First-principles data

HfZrO4 (space group Pc), yttrium–scandium complex (Y_Hf–Sc_Hf), polar orthorhombic phase, Hf and Zr in alternate (001) planes, charge -1, spin 1/2, about C1 symmetry, nucleus: Zr with 7 O at 2.04 to 2.24 Å, 2.14 Å from the atom with the most spin; HSE06 hybrid DFT (remark: this charge is never the stable one; the isotropic part is numerically unsure by about 3 MHz; the isotropic part lacks core polarization); zirconium-91 principal hyperfine coupling (smallest in magnitude): 6.79 MHz; ⁹¹Zr principal hyperfine coupling constant of intermediate magnitude: 7.37 MHz; A(⁹¹Zr) principal value (largest in magnitude): 8.18 MHz